| Formula | Symmetry | Case | Functional | Remark | Result |
|---|---|---|---|---|---|
| MoPd7 | I4/mmm | - | MEAM (force field) | - | arithmetic mean of the Voigt and Reuss shear moduli 55.56 GPa; modulus of elasticity (Hill average) 153.1 GPa; elastic stiffness c11 248.7 GPa; elastic stiffness c12 184.3 GPa; elastic stiffness c13 189.4 GPa; elastic stiffness c33 252.6 GPa |
| Cd4HgS3Se2 | Cm | substitutional Cu on the Cd site (next to 4 Se), 1 in every 12 substituted | PET-OMat-S+D3(BJ) (machine-learned potential) | - | substitution energy 1.37 eV |
| MgPd6Ag5 intermetallic | C2/m | - | HSEsol | - | average DOS within approximately ±0.4 eV of the Fermi level 0.276 states/eV per atom |
| HfTiMoCu intermetallic | P4mm | neutral antisite Mo on the Hf sublattice, pure-element reservoirs, 32-atom supercell | DFT-r2SCAN | - | formation energy 0.64 eV |
| BaPdCl4 | Pbcn | (010) surface, 6.2 Å film | DFT-r2SCAN | - | specific surface energy 0.24 J m-2 |
| iron cobalt palladium nitride FeCo2PdN | P2/m | - | PBEsol+DMFT | - | long-time d-shell moment in the paramagnet (maximum over sites) 2.345 μ_B; largest unscreened (instantaneous) d-shell local moment 2.654 μ_B |
| HfAgZn | - | (10-10) film, about 13 Å thick (on the ordered crystal's own axes), with Cu for the outermost Ag | DFT-PBEsol | - | vacuum work function 4.26 eV |
| HfZrTiS4Se2 | Cm | - | rev-vdW-DF2 | - | mixing enthalpy with respect to Cm Hf2TiS4Se2 and Cm Zr2TiS4Se2 -0.817 meV per atom |
| Ti4Mo intermetallic | P21/m | (010) slab, d_slab = 4.4 Å | DFT-HSE06 | - | calculated E_gap 0.00 eV |
| Ba2MgAl7 | P-4m2 | Pb substituting for Mg, 1 in 4 | DFT-HSE06 | - | substitution energy 0.03 eV |
| Hf2Se3Te | Pm | sheet, 2-layer stack | rVV10 | - | energy of cleavage 0.40 J m-2 |
| scandium tin arsenide Sc2SnAs | R-3m | neutral antisite Sc on the As sublattice, pure-element reservoirs, 28-atom supercell | BEEF-vdW | - | formation energy 5.44 eV |
| terbium iridium silicide TbIrSi3 | I4mm | substitutional Bi on the Si site (5-fold site), 1 in every 15 substituted | DFT-PBEsol | - | lattice parameter along the a axis 4.211 Å; unit-cell edge length c 9.837 Å; ⟨d⟩ from the doped site to its 5 NNs 2.790 Å; volume change per atom 3.977 % |
| Zr2Ti2BiSb | I4mm | (100) surface, 4.0 Å film | DFT-r2SCAN | - | average DOS within approximately ±0.2 eV of the Fermi level 1.184 states/eV per atom |
| TiTe (titanium monotelluride) | Pnma | (110) slab, d_slab = 9.7 Å | HISS+SOC | doubtful | CBM depth below vacuum 4.04 eV |
| strontium nickel germanide Sr2NiGe | R3m | substitutional Zn on the Ge site, 1 in every 7 substituted | DFT-PBEsol | - | substitution energy 1.15 eV |